Computed values

Within GFN1-xTB (tight binding), the tungsten molybdenum sulfide WMoS4 (space group Cm) (ε_biax = -2.4% in the (100) plane) (remark: doubtful) is found to have an electron effective mass m* of 0.90 m₀.
Within DFT-PBE, ScB3O6 (space group C2) is found to have a mean atomic volume of 11.9 Å³/atom.
Within DFT (r2SCAN), the molybdenum nitride Mo8N5 (space group Cmmm) (remark: doubtful: it includes the strain energy of another functional's geometry) is found to have an E_form of -0.37 eV/atom.
Within DFT-PBE, Al3P2As (space group I-4m2) is found to have a stiffness matrix element C13 of 55.12 GPa, a stiffness matrix element C33 of 118.2 GPa, a stiffness matrix element C44 of 58.51 GPa, a Voigt-Reuss-Hill Poisson ratio ν_VRH of 0.250, a Vickers hardness (empirical model) of 6.925 GPa and a polycrystalline P-wave velocity of 7.046 km s⁻¹.
InAlSb2 (space group P3m1) (on the lattice of GaAlSb2) was studied in PBE+D3, where its calculated minimum direct band gap equals 0.604 eV.
simple cubic Bi (space group Pm-3m) (input structure in space group P21/m) was studied in DFT (LDA), where its DOS within ~0.4 eV of E_F equals 0.640 states/eV per atom.
Within DFT (LDA), the vanadium tin platinum selenide VSnPtSe6 (space group P3m1) is found to have a DOS within ~0.2 eV of E_F of 0.378 states/eV per atom, a spin polarization near E_F of 71.66 % and a largest single-site spin moment (m_max) of 1.542 μB.
Within DFT-PBE, Lu4O3Te3 (space group Cm) (remark: doubtful) is found to have an electron effective mass m* of 0.47 m₀.
Within DFT-PBE, LiSc2Ga2 intermetallic (space group P4/mbm) is found to have a mean atomic volume of 19.5 Å³/atom.
NbSi3C4 (space group P3m1) was studied in GFN1-xTB (tight binding), where its DOS within ~0.2 eV of E_F equals 0.567 states/eV per atom.
MgCdZn8Se10 (space group P3m1) (+3% biaxial strain in the (10-10) plane, other dimensions held) was studied in PET-OMAD-S (machine-learned potential), where its E(ε) − E(0) equals 16.63 meV/atom and its average in-plane stress (σ_xx + σ_yy)/2 (tensile > 0) equals 3.612 GPa.
Within GFN1-xTB (tight binding), Ge3Si5 (space group Amm2) (-1.6% uniaxial strain parallel to [010]) (remark: without LO-TO splitting) is found to have a highest Γ-point phonon frequency of 437 1/cm.
the silver lithium oxide AgLiO (space group P63/mmc) was studied in MACE-MPA-0 (machine-learned potential), where its mean atomic volume equals 11.7 Å³/atom.
Within DFT-PBE, the hafnium titanium oxide HfTi3O8 (space group C222) (-1.2% uniaxial strain parallel to [010]) (remark: doubtful) is found to have a harmonic mean of the directional hole effective masses of 2.246 m₀.
Pb2CGe (space group R3m) was studied in DFT-PBE (remark: without LO-TO splitting), where its highest Γ-point phonon frequency equals 425 1/cm.
ZrN (space group P63/mmc) (-0.5% uniaxial strain along [0001]) was studied in DFT-PBEsol (remark: doubtful), where its Fermi velocity averaged over the Fermi surface equals 4.761 10⁵ m/s.